Calculated properties

ordered Hf₀.₅Zr₀.₅O₂ (space group Pc, monoclinic), Y–La defect pair (Y_Zr–La_Zr), polar orthorhombic phase, Hf and Zr in alternate (001) planes, charge -1, spin 1/2, about C1 symmetry, nucleus: O with 1 O at 2.12 Å, 2 Hf at 2.18 to 2.26 Å, 1 Zr at 2.21 Å and 1 Y at 2.38 Å, 2.12 Å from the atom with the most spin by HSE06 (remark: this charge is never the stable one) => p-orbital spin population in the atom's PAW sphere 0.323 electrons
hexagonal La₂O₃ (space group P3̄m1, trigonal), Ti dopant on a La site (Ti_La), overall spin moment 0 μB when the defect charge is -1, 1 μB when it is -2 by r2SCAN (remark: the spin is unsure; a lower electronic state was found; from an extrapolated curve; such barriers missed their lab check, and real ones can be far lower) => classical electron-capture energy barrier from the crossing of the configuration-coordinate curves, initial charge -1 0.15 eV, electron capture barrier from Marcus theory (initial charge state -1) 0.15 eV
the reaction Ru(dmbd)(CO)3* + O* → Ru(CH3C(CH)C(CH2)CH3)(CO)3* + OH* on Ru(10-15), dmbd: 2,3-dimethylbutadiene by harmonic transition-state theory on r2SCAN+rVV10//rev-vdW-DF2 (remark: the same calculation in rev-vdW-DF2 missed its lab check on barriers; the barrier may be far too high, as the path may not begin at the reactant's lowest pose) => log10 of the site-normalized forward rate constant in s⁻¹ at unit coverages, 200 °C -4.5, log10 of the site-normalized forward rate constant in s⁻¹ at unit coverages, 300 °C -1.4, log10 of the site-normalized forward rate constant in s⁻¹ at unit coverages, 400 °C 0.8, log10(k_rev/s⁻¹) at 300 °C, per site at unit coverages -5.7
gaseous SeO(OH)2, name: dihydroxooxoselenium by binary-encounter-Bethe (BEB) theory on G0W0 levels//ωB97X-D3(BJ) (remark: not checked against measurements) => ⟨σ_ion v⟩ for Maxwellian electrons at kT_e = 2 eV 1.1e-16 m³/s, ⟨σ_ion v⟩ for Maxwellian electrons at kT_e = 3 eV 1.1e-15 m³/s, ⟨σ_ion v⟩ for Maxwellian electrons at kT_e = 5 eV 8.6e-15 m³/s, ⟨σ_ion v⟩ for Maxwellian electrons at kT_e = 10 eV 5.1e-14 m³/s
a 3-atom Mg cluster on θ-TaN(0001), with a full layer of NH in the places of the next N, unreacted with the surface by RPBE (remark: the same calculation in r2SCAN+rVV10 missed its lab check; rests on an intact structure that is metastable against reacting with the surface; an idealized termination) => E(heaped or upright) − E(flat-lying) -0.10 eV
In-Ga-Zn oxide (amorphous, 3:1:2 metal atomic ratio), O atom (of a hydroxyl; neighbours Zn at 1.88 Å (which has 4 O), Zn at 1.97 Å (5 O); H at 0.972 Å; 0.97 Å from the defect) at interstitial H (charge +1; as a hydroxyl; nearest metals Zn at 2.3 Å, Zn at 2.5 Å, Zn at 2.8 Å, Ga at 3.1 Å and Zn at 3.1 Å), spectral broadening 1 eV, measured ZnO peak used as the energy calibration standard by r2SCAN with a full core hole (remark: not checked against measurements; a learned potential made the glass) => oxygen K-edge photoabsorption cross section at peak 1 of 2 1.62 Mb, absolute height of the 2nd of 2 peaks in the oxygen K-edge absorption spectrum 0.45 Mb
amorphous InGaZnO₄ cooled from the melt at 270 K/ps, H atom (neighbours Ga at 1.76 Å (which has 5 O), In at 2.02 Å (5 O); nearest O at 2.46 and 2.56 Å) at an O vacancy with one H 3.6 Å away (charge -1; as H on metal; the missing O was bonded to 2 In and 1 Ga; the metals nearest to the vacant site are Zn at 1.5 Å, In at 1.9 Å, Zn at 2.1 Å, Zn at 2.6 Å and Ga at 3.0 Å) by r2SCAN (remark: such values missed their lab check, which had only other elements; a learned potential made the glass; metals trap two of the electrons, and in HSE06 such forms are almost never as stable as charge +1; includes a lasting rearrangement of the glass) => ²H quadrupole coupling constant C_Q 0.060 MHz, quadrupolar asymmetry parameter ηQ 0.03
vacuum-separated Hf₀.₅Zr₀.₅O₂ (001) slab containing 6 cation planes and constructed from the non-centrosymmetric orthorhombic structure (space group Pca2_1), polar c axis, alternate Hf and Zr layers, 1 × 2 in-plane cell, OH⁻/H⁺ passivation (2 of each, OH⁻ on the positive face, H⁺ on the negative face), 1 Ba-for-Hf substitution and 1 O vacancy per 53 Å² cell, dopants in the middle of the film by PBEsol on r2SCAN+rVV10 geometries (remark: not checked against measurements; includes a rearrangement of a face) => Ba incorporation energy per Ba (rock-salt BaO in, monoclinic HfO₂ out) 0.237 eV per Ba
reaction Cu(iPr-amd)* → Cu* + iPr-amd* on Al/Cu-terminated θ-CuAl2(101), iPr-amd: N,N'-diisopropylacetamidinate by rev-vdW-DF2 (remark: this method missed its lab check; the saddle has no imaginary mode on a rigid slab) => forward barrier Ea,fwd, referenced to the adsorbed reactant 0.48 eV, transition-state level on the energy profile, with the gas-phase reactant as zero -3.99 eV
gas-phase C₂H₄⁺ formation via e⁻ + NbCl₅(C₂H₄) → NbCl₅ + C₂H₄⁺ + 2e⁻ by r2SCAN-D4//ωB97X-D3(BJ) (remark: not checked against measurements) => thermochemical threshold Eth(0 K) 10.39 eV
bare Ti(0001), surface Ti atom (bonded to 9 Ti, and to O of the adsorbate; level with the adsorbate-free surface's top heavy atom) beside reacted iPrOH (split into C3H7O (on Ti) and H (on Ti)), coverage 0.84 per nm² by r2SCAN ΔSCF on r2SCAN+rVV10 geometries (remark: its lab check passed, but had no case like this; other products may be lower) => Ti 2p3/2 core-level binding energy (CLBE, Fermi-level reference, aligned to one measured peak) 453.79 eV, ΔEB(Ti 2p3/2) relative to the substrate line 0.07 eV, initial-state contribution to the Ti 2p3/2 core-level shift relative to the substrate peak 0.19 eV, screening component of the substrate-referenced titanium 2p3/2 binding-energy shift -0.12 eV
Al (space group Fm-3m), interstitial I, I takes a site of Al and pushes that atom out, under 1 bar of I2, if no compound forms by r2SCAN (remark: not checked against measurements; the small cell strains the interstitial, raising its energy) => log10 of the iodine solubility (atoms per host atom) at 100 °C -92.3, log10 of the iodine solubility (atoms per host atom) at 400 °C -52.6, log10 of the iodine solubility (atoms per host atom) at 800 °C -34.2
wurtzite AlN (space group P6₃mc, hexagonal), Sc–Ge defect pair (Sc_Al–Ge_Al), charge 0, spin 1/2, about C1 symmetry, nucleus: Al with 4 N at 1.88 to 1.90 Å, 5.23 Å from the atom with the most spin by DD-PBE0 on HSE06 geometries (remark: this charge is never the stable one; rough, as it's sensitive to the k-mesh; the isotropic part lacks core polarization) => a_iso(²⁷Al) 17.4 MHz, axial part b of the aluminum-27 hyperfine interaction (A∥ = A_iso + 2b) 0.66 MHz
In-Ga-Zn oxide (amorphous, 1:1:2 metal atomic ratio), Zn atom (bonded to 4 O; 3.72 Å from the defect) at an O vacancy holding one H (charge -1; as H on metal; the missing O was bonded to 2 In and 2 Zn; nearest metals Zn at 1.9 Å, In at 2.1 Å, Zn at 2.7 Å, In at 3.0 Å and Ga at 3.2 Å) by r2SCAN (remark: such values missed their lab check; a learned potential made the glass; metals trap two of the electrons, and in HSE06 such forms are almost never as stable as charge +1) => ⁶⁷Zn C_Q -20.2 MHz, quadrupolar asymmetry parameter ηQ 0.50
zinc-blende ZnSe (space group F4̄3m, cubic), Ir dopant on a Zn site (Ir_Zn), at the chemical-potential limit giving the lowest formation energy, Δμ(Ir) = 0 eV, Δμ(Zn) = -1.08 eV (elemental references) by r2SCAN with HSE06 band edges (remark: not checked against measurements) => formation energy at the VBM for charge state +2 1.34 eV, formation energy at the VBM for charge state +1 1.67 eV, formation energy at the VBM for charge state 0 2.47 eV, formation energy at the VBM for charge state -1 4.56 eV, formation energy at the VBM for charge state -2 7.17 eV, formation energy for EF in the middle of the band gap 2.47 eV
amorphous In-Ga-Zn oxide (In:Ga:Zn = 1:2:1), O atom (bonded to 1 In, 1 Ga and 1 Zn at 1.88 to 2.07 Å), defect-free, quenched sample 7 by r2SCAN (remark: such values missed their lab check; a learned potential made the glass) => C_Q(¹⁷O) 5.81 MHz, quadrupolar asymmetry parameter ηQ 0.09
Sc-substituted Pbca HfO₂ (antipolar orthorhombic), Sc/(all cations) = 12.5%, compensating O vacancy site fraction = 3.12%, coherent with the (111) plane of the polar phase at +2% biaxial strain, in its own most stable orientation, one SQS supercell (Hf₂₈Sc₄O₆₂) by r2SCAN+rVV10 => mean Bader charge on Sc atoms 2.13 e, mean Bader charge on Hf atoms 2.72 e, mean Bader charge on O atoms -1.37 e
MgZnO2 (Pmc21) with H on 1.56% of the O sites (6.6×10²⁰ cm⁻³), ordered alloy, periodic array of neutral dopants, site beside 2 Mg and 2 Zn, at the undoped r2SCAN lattice, site symmetry m, no spin-orbit coupling by LAK on r2SCAN geometries (remark: not checked against measurements; another form is close in energy, and other methods may prefer it) => doping-induced valence band edge shift (aligned at the host cores) -0.014 eV, unfolded spectral weight of the valence band maximum 92 %, projection of the VBM state onto H 0.0 %, conduction-band shift ΔEc relative to the undoped crystal, aligned at the host cores 0.086 eV, Bloch spectral weight of the CB edge 98 %, proportion of the CBM wavefunction residing on H 1.3 %
zinc-blende InP, W dopant on an In site (W_In), most stable geometry for each charge state by r2SCAN => (+/0) CTL above the VBM 0.97 eV, dε(+1/0)/dP, referenced to the VBM -15 meV/GPa, pressure coefficient of the (+1/0) transition level relative to the conduction band, as depth below the CBM 101 meV/GPa
bare rutile GeO2(110), ordered monolayer of the thiol C4H10S (R-SH → RS* + H*, R = butyl, H* on a surface anion), 2.8 molecules per nm², 1 per cell by rev-vdW-DF2 (remark: sensitive to the slab's thickness) => gauche defect count of the molecular tails 0 per cell, average number of bonds formed with the substrate 1 per molecule, bond distance between the adsorbate S and the surface Ge 2.31 Å
gaseous ScMe2(OH), name: hydroxodimethylscandium by G0W0@ωB97X-D3(BJ)//ωB97X-D3(BJ) (remark: not checked against measurements) => electron binding energy of occupied level 7, numbered downward from the highest with degenerate levels taken together 29.8 eV, electron binding energy of occupied level 8, numbered downward from the highest with degenerate levels taken together 39.0 eV
interstitial C at the coincidence interface of C54 TiSi2(001) with N-terminated wurtzite AlN(000-1), area per solute 0.79 nm², commensurate at 4:9 surface cells, twist angle of 0.1°, in-plane strains of 2.5% and 1.9% in AlN, lattice axes labelled a < b < c by r2SCAN (remark: not checked against measurements; an idealized interface, with no sites tried inside the AlN; the fracture surfaces are metastable; the conductor would break within itself first; includes a transfer of charge that parted faces wouldn't have) => interstitial-solute segregation energy to the AlN fracture surface from bulk TiSi₂ (negative for favorable segregation) -2.95 eV
SiF₂I₂(ads) → SiFI₂(ads) + F(ads) on Si-terminated Mo₅Si₃(110) by harmonic transition-state theory on RPBE//rev-vdW-DF2 (remark: the path may rise further; only an estimate, as no saddle converged; the reactant is unbound in this method, so this means little) => lg(k_fwd/s⁻¹) at 200 °C 12.5, lg(k_fwd/s⁻¹) at 300 °C 12.5, lg(k_fwd/s⁻¹) at 400 °C 12.5
amorphous SiBCN with 8% H (modelled as Si28B24N54C8H10), reaction Si-C + CH3OH → Si-OCH3 + H-C of one molecule with one Si-C bond, at one 1.9 Å bond picked as typical, with the attacked Si bonded to 3 N and 1 C, and the leaving C to 2 B and 2 Si at angles of 99°, 107° and 119° to the bond by rev-vdW-DF2 on r2SCAN+rVV10 geometries (remark: the same calculation in r2SCAN+rVV10 missed its lab check on reaction energies; the glass is a bond-switching model; this glass's gap and easiest reactions may be those of defects) => net reaction energy E_rxn (reference: molecule in vacuum and empty glass matrix, negative values favorable) 3.99 eV
single Y atom on freestanding 1T-HfSe₂ monolayer with two Se vacancies at nearest sites on opposite faces, at the minimum-energy position by r2SCAN+rVV10 (remark: the spin state depends on the k-mesh) => Y magnetic moment (Hirshfeld) 0.39 Bohr magnetons, total magnetisation 1 Bohr magnetons
Si(100)-(2×1), with one Cl on each dimer atom, after 3.4 exchanges per nm² of Cl for F, one impact of a neutral 25 eV Ar atom, incident along the normal, aimed at a point 0.1 Å from the highest Si atom, on a line that passes 0.58 Å from F 1.5 Å above the top and 0.10 Å from Si at the top, slab at 0 K by r2SCAN+rVV10 on r2SCAN geometries (remark: not checked against measurements; one trajectory, not a mean) => E_final − E_initial (relaxed slab + outgoing species at rest vs. untouched slab + free projectile) 3.27 eV
wurtzite ZnO (space group P63mc), Mn on Zn's site, charge +1, 4 unpaired electrons by r2SCAN => smallest eigenvalue of the on-site force-constant matrix of Mn 9.5 eV/Å², Mn self-force constant in the principal direction of intermediate stiffness 13.3 eV/Å², maximum principal value of the onsite force-constant tensor Φii of the manganese atom 17.9 eV/Å²
bare CoSi2(111), ending in a Si-Co-Si trilayer, surface Co atom (bonded to 7 Si, and to Ti of the adsorbate; 0.6 Å below the adsorbate-free surface's top heavy atom) beside reacted TiI4 (split into I3Ti (on Co and Si) and I (on Co and Si)), coverage 0.91 per nm² by r2SCAN ΔSCF on r2SCAN+rVV10 geometries (remark: its lab check passed, but had no case like this; its calibration, in a metal, may not carry over; other products may be lower) => Co 2p3/2 core-level binding energy (CLBE, Fermi-level reference, aligned to one measured peak) 778.44 eV
intermediate in the aqueous cleavage of the Sc-N bond of Sc(OH)F(H2O)-NHSc(OH)2(H2O) (a cluster model of ScN) by H2O2 (keeping its O-O bond), 3 further explicit waters, etchant at 1 mol/L, a path on which the metal first binds the new group; at this point: with the bond whole and a new group other than water on the metal by ωB97M-V/SMD//B3LYP-D4 => Wiberg bond order between the central Sc and the leaving N 0.47, central Sc atomic charge (IAO) 1.39 e, IAO atomic charge on the departing N atom -0.99 e
gaseous MoO2F, name: fluorodioxomolybdenum by G0W0@ωB97X-D3(BJ)//ωB97X-D3(BJ) (remark: not checked against measurements) => electron binding energy of occupied level 7, numbered downward from the highest with degenerate levels taken together 15.0 eV, electron binding energy of occupied level 8, numbered downward from the highest with degenerate levels taken together 15.9 eV, electron binding energy of occupied level 9, numbered downward from the highest with degenerate levels taken together 16.2 eV, electron binding energy of occupied level 10, numbered downward from the highest with degenerate levels taken together 16.9 eV, electron binding energy of occupied level 11, numbered downward from the highest with degenerate levels taken together 28.9 eV, electron binding energy of occupied level 12, numbered downward from the highest with degenerate levels taken together 36.5 eV
gaseous Ga(NMe2)2, name: bis(dimethylamido)gallium by binary-encounter-Bethe (BEB) theory on G0W0 levels//ωB97X-D3(BJ) (remark: not checked against measurements) => energy of the electron-impact ionisation cross-section maximum 73 eV
Ru substituting for Al at the coincidence interface of Al-terminated θ-CuAl2(001) with Ti(0001), one solute atom per 1.08 nm², matched at 3:15 surface cells, rotated by 15°, Ti strained by 0.1% and -3.6% by PBEsol (remark: not checked against measurements; an idealized interface, with no sites tried inside the Ti; the partner has distorted; the interface was relaxed in a higher electronic state) => minimum segregation energy over all sites, relative to a substitutional site in bulk CuAl₂ (negative if bound) -1.06 eV